DFT results

Within PBEsol + non-self-consistent spin-orbit coupling on rescaled r²SCAN geometries, a freestanding 1.12-nm-thick (111)-oriented thin film of RuAl in Pm-3m, cubic (thickness 13 atomic layers, two Al-terminated surfaces, T = 300 K, I ∥ [1-21]) (remark: not checked against measurements) is found to have a ballistic-limit G/W of 10.5 G₀/nm, an area-specific ballistic conductance G_bal/A of 0.726 ×10¹⁵ S/m², a ratio of ballistic conductance per cross-sectional area to that of the bulk of 0.542 and a (σ/τ)/(σ/τ)_bulk at equal constant τ of 0.220. Within PBEsol on rescaled r²SCAN geometries, a freestanding 0.8-nm-thick (0001)-oriented thin film of MoP in P-6m2, hexagonal (5 atomic planes, Mo termination on each side, ordered N adsorption on the top surface at 5.5 atoms nm⁻², [1-100] transport at 300 K) (remark: not checked against measurements) is found to have a ballistic-limit G/W of 4.93 G₀/nm, an area-specific ballistic conductance G_bal/A of 0.484 ×10¹⁵ S/m², a ratio of ballistic conductance per cross-sectional area to that of the bulk of 0.780 and a (σ/τ)/(σ/τ)_bulk at equal constant τ of 0.289. A free-standing 0.31 nm thick (010) film of RhSi in Pnma (2 atomic layers, 300 K, current along [001]) was studied in PBEsol on rescaled r²SCAN geometries (remark: not checked against measurements; very sensitive to the Fermi level), where its G_ball/W (ΔE_F = -0.2 eV) equals 3.87 G₀/nm, its G_ball/W (ΔE_F = -0.1 eV) equals 3.62 G₀/nm, its G_ball/W (ΔE_F = +0.1 eV) equals 2.05 G₀/nm and its G_ball/W (ΔE_F = +0.2 eV) equals 2.56 G₀/nm. A freestanding 0.5-nm-thick (100)-oriented thin film of CuAl2 in I4/mcm, tetragonal ([001] transport at 300 K, 5-atomic-layer slab with two Al-terminated surfaces, each cleaved 1.09 Å above the underlying Al layer) was studied in RPBE on rescaled r²SCAN geometries (remark: not checked against measurements), where its G_ball/W (ΔE_F = -0.2 eV) equals 10.5 G₀/nm, its G_ball/W (ΔE_F = -0.1 eV) equals 9.77 G₀/nm, its G_ball/W (ΔE_F = +0.1 eV) equals 8.47 G₀/nm and its G_ball/W (ΔE_F = +0.2 eV) equals 8.06 G₀/nm.